Calculated properties

Q: What does r2SCAN meta-GGA give for the neutral As vacancy (3-fold site) in In₂SrBa₂As₄ [P1̄, triclinic] (36-atom cell, chemical potentials of the pure elements)?
A: The formation energy E_f is 2.21 eV.

Q: What does DFT (PBEsol) give for neutral antisite Si on the Ge sublattice (site 3 of 5) in Sn₂Ge₅Si [Pmm2, orthorhombic] (32-atom cell, chemical potentials of the pure elements)?
A: The formation energy E_f is 0.10 eV.

Task: estimate the r2SCAN meta-GGA result for In incorporated on the Ge sublattice in Co₂CaSiGe [I4mm, tetragonal] (x_In = 11.1%).
Answer: cell length a 3.913 angstrom, length of lattice vector c 10.15 angstrom, average distance from the dopant site to its 4 nearest neighbors 2.491 angstrom and change in average atomic volume 1.441 %

Task: estimate the r2SCAN meta-GGA result for neutral antisite Hf on the La sublattice in HfLaP₂ [R3̄m, rhombohedral] (28-site supercell).
Answer: average outward displacement of the defect's nearest neighbors -0.157 angstrom and largest displacement magnitude among host-lattice atoms 0.161 angstrom